crystal; space group; method; result
huntite-type erbium iron borate; R32; r2SCAN+U; mean spins with what they induce (Fe) 5 μB
BiPoBr; P3m1; r2SCAN+rVV10; "shear modulus 13.5 GPa; Young's modulus 34.4 GPa; Poisson ratio 0.27; density 7.72 g/cm³; hydrostatic bulk modulus 24.3 GPa; universal anisotropy index 1.4"
C15H18Cl2S2; C2/c; r2SCAN+rVV10 shifted to the HSE06 gap; "refractive index at long wavelengths 1.80; electronic permittivity 3.24; refractive index at 589 nm 1.84; birefringence at long wavelengths 0.168; birefringence at 589 nm 0.192; Abbe number 26"
Ra2TcF8; C2/m; r2SCAN; "energy above hull 0.0 meV/atom; cohesive energy 4.86 eV/atom; density 5.45 g/cm³; formation energy with spin-orbit coupling -3.381 eV/atom"
Sr6TiO8; Fm-3m; r2SCAN; "mean Bader basin volume (Sr) 17.3 Å³; mean Bader basin volume (Ti) 7.3 Å³; mean Bader basin volume (O) 17.1 Å³"
K6Ti2O7; P2_1/c; r2SCAN; bulk modulus 37 GPa
TiNiRuRh; Pmmm; r2SCAN; "quadrupole coupling size (Ni) 1.08 MHz; highest NQR line (Ni) 0.555 MHz; field gradient Vzz (Ru) -3.76 ×10²¹ V/m²; field gradient's asymmetry (Ru) 0.58; quadrupole coupling size (Ru) 41.8 MHz; highest NQR line (Ru) 11.9 MHz"
BaGaIO6; P312; r2SCAN; "elastic constant (C11) 201 GPa; elastic constant (C12) 91.7 GPa; elastic constant (C13) 52.5 GPa; elastic constant (C33) 125 GPa; elastic constant (C44) 37.3 GPa; elastic constant (C15) -17.7 GPa"
BaNi2Si2; Cmcm; r2SCAN; formation energy -0.59 eV per atom
Zr3NiIr2GaAl2; Amm2; r2SCAN; "colour CIELAB (L*) 79; colour CIELAB (a*) -4; colour CIELAB (b*) 2; colour CIELAB (C*) 4"
LaCoRuP2; I-4m2; r2SCAN; volume 16.9 Å³ per atom
Ba8SrB6N12; Pm-3m; r2SCAN; "mean Bader basin volume (Ba) 25.7 Å³; mean Bader basin volume (Sr) 16.4 Å³; mean Bader basin volume (B) 4.0 Å³; mean Bader basin volume (N) 21.7 Å³"
LaPd2Al3; P6/mmm; r2SCAN; bulk modulus 113 GPa
Pd2Cu2AgAu2; C2/m; r2SCAN; "permittivity at 633 nm (ε1) -8.2; permittivity at 633 nm (ε2) 14"
C14H15AlBCl4NO2; P-1; r2SCAN+rVV10; "electrons per atom (filled shells, N 2p) 2.8; band centre from the valence band top (filled shells, N 2p) -7.53 eV; electrons per atom (filled shells, H 1s) 0.6; band centre from the valence band top (filled shells, H 1s) -5.74 eV; electrons per atom (filled shells, Al 3p) 0.8; band centre from the valence band top (filled shells, Al 3p) -3.53 eV"
BaMg4Ag4; I4/m; r2SCAN; states at the Fermi level 0.43 per eV per atom